DFT results

| formula | space group | case | theory | remark | result |
|---|---|---|---|---|---|
| Cs2CdS2 | Ibam | +1.6% biaxial strain in the (010) plane, other dimensions held | MS1 | - | theoretical E_g (direct) 2.749 eV |
| Ti₄Co₃Cu | #47 | +1.5% shear strain between [100] and [010] | r2SCAN+rVV10 | doubtful | mean density of states in a window of roughly ±0.2 eV centred on E_F 0.605 states/eV per atom; near-E_F spin polarization 44.85 %; maximum spin magnetic moment on a single atom 1.445 μ_B; strain energy per atom 0.861 meV atom⁻¹; shearing stress 1.380 GPa |
| Hf4RhPd | P4/mmm | - | PET-MAD-S 1.6 (machine-learned potential) | - | shear modulus (VRH average) 44.21 GPa; aggregate Young's modulus Y (VRH) 118.7 GPa; elastic stiffness c11 174.5 GPa; elastic stiffness c12 106.8 GPa; elastic stiffness c13 110.4 GPa; elastic stiffness c33 136.3 GPa |
| Cs₄Li₄PoTe₃ | #107 | - | vdW-DF-C09 | - | formation energy -1.2 eV/atom |
| Mo₂WRu₃Ni₆ | #12 | -3.6% biaxial strain in the (001) plane | HSE06 hybrid DFT | - | volume 12 Å^3/atom |
| HgZnSn₂Bi₄ | #82 | - | DFT-LDA | - | bulk modulus 42 GPa |
| ZnHgO₂ | #15 | - | HSE06 hybrid DFT | - | highest Γ-point phonon frequency of the simulation cell 643.2 cm-1 |
| LiK₂AgO₂ | #139 | - | PBEsol+D3 | - | hole effective mass (harmonic mean over directions) 1.905 m_e |
| In2GaAlSb4 | Pm | - | DFT (PBEsol) | - | volume 32 Å^3/atom |
| HfTiCN | #10 | - | DFT (PBEsol) | - | volume 11 Å^3/atom |
| InGa3N4 | P-43m | +2% uniaxial strain along [110], other dimensions held | GFN1-xTB (tight binding) | - | strain energy per atom 2.738 meV atom⁻¹; uniaxial tensile stress (negative in compression) 3.128 GPa |
| ZrRhPdCu | #47 | - | r2SCAN+SOC | - | formation energy -0.7 eV/atom |
| NbRuIrCu | #47 | - | HSE06 hybrid DFT | - | mean density of states in a window of roughly ±0.2 eV centred on E_F 0.664 states/eV per atom; mean Fermi speed 3.745 10⁵ m/s; shear modulus (VRH average) 110.7 GPa; aggregate Young's modulus Y (VRH) 291.9 GPa; Poisson's ratio from the Hill-averaged bulk and shear moduli 0.319; polycrystalline longitudinal elastic wave velocity v_l 5.589 km/s |
| YFe₂GeSi | #107 | +1.5% biaxial strain in the (001) plane, other dimensions held | DFT (PBEsol) | - | theoretical energy band gap 0.0 eV |
| MgInAlS4 | I-4 | - | DFT (PBEsol) | - | average high-frequency dielectric constant 5.051; n_∞ (orientational average) 2.247; extraordinary minus ordinary refractive index 0.030 |
| Ba₂SeH₂ | #164 | - | HSE06 hybrid DFT | - | elastic stiffness c13 21.87 GPa; elastic stiffness c33 60.38 GPa; elastic stiffness c44 21.78 GPa; Poisson's ratio from the Hill-averaged bulk and shear moduli 0.249; polycrystalline longitudinal elastic wave velocity v_l 3.682 km/s; v_t (polycrystal) 2.128 km/s |